Simulation summary

Compound  Symmetry  System  Functional  Remark  Result
MnSn2  I4/mcm  -  r2SCAN  -  shear elastic modulus 42 GPa; E-modulus 101 GPa
Ti$_{6}$Ge$_{5}$  Ibam  -  r2SCAN  -  density 6.19 g/cm³; signed distance to the hull of all other phases (positive above) 15 meV atom⁻¹; cohesive energy 5.03 eV per atom; DOS at the Fermi level 0.85 per eV per atom
TaCo$_{2}$B$_{2}$  I4/mmm  (114) face, spin polarization neglected  r2SCAN  -  work function Φ 4.58 eV
MgBeSn$_{2}$P$_{4}$  I-4  (211) face  r2SCAN  -  surface energy γ 0.89 J m-2
Mg2MnWO6  R3  -  r²SCAN+U with independent particles and r²SCAN+U's gap, where absorption reaches 1 per μm  by direct transitions alone, 0.06 eV above the indirect gap  photon energy at which the absorption coefficient reaches 1 μm⁻¹ 2.49 eV
La2InGe2  P4/mbm  -  r2SCAN  -  energy width of the hyperbolic regime 0.00 eV; chroma 4; CIELAB lightness 78.5; redness (a*) -1; b* component in CIE L*a*b* color space 4; smallest principal value of ħω_p 2.70 eV
perovskite CaNbO$_{3}$  -  (001) face  r2SCAN  -  surface energy γ 1.38 J m-2
TiGeO$_{4}$  Cmmm  temperature: 300  Boltzmann equation in the hybrid HSE06  -  direction-averaged lattice thermal conductivity κ$_{lat}$ at room temperature from the HSE06 phonon BTE 19.05 W/m·K; min. principal κ$_{L}$ (300 K, BTE, HSE06) 14.15 W/m·K; max-to-min anisotropy ratio of the phonon thermal conductivity at room temperature from HSE06 BTE calculations 1.90; phonon ⟨Γ/ω⟩ at room temperature (HSE06, BTE) 2.41 %; relative weight of the Wigner coherence term in κ$_{lat}$ at room temperature (BTE with the HSE06 hybrid functional) 2.57 %
Mn$_{2}$Ga$_{2}$Ge  C2/m  -  r2SCAN  -  net spin moment 0.00 μB/atom
Hf$_{3}$ZrO$_{8}$  I-42m  -  r²SCAN, of the electrons alone, at long wavelengths  -  Δn 0.115; refractive index n 2.194
In$_{3}$CrF$_{6}$  R-3  -  HSE06  -  computed lowest direct bandgap 2.14 eV
KSb  P2$_{1}$/c  -  an optimally tuned hybrid (PBE-based)  -  tuned short-range Fock exchange fraction α 26.4 %; WF spread Ω for the orbital used to tune the hybrid 7.75 Å²
Fe10OF19  Amm2  -  r²SCAN+U  -  max. atomic moment 3.95 Bohr magnetons; spontaneous magnetization 0.03 T; E(lowest non-FM order) − E(FM) -37 meV per magnetic atom
GaSiP  Imm2  -  r²SCAN+rVV10  -  cell volume per atom 20.1 Å^3/atom
YMoN$_{2}$  C2/m  (31-1) face  r2SCAN  -  work function Φ 2.16 eV
BaSnSb$_{2}$  Pnma  -  Meep, on r²SCAN+rVV10  -  extinction ratio of the wire-grid polariser at a wavelength of 193 nm 8.8 dB; transmittance of the wire-grid polariser at a wavelength of 193 nm 26 %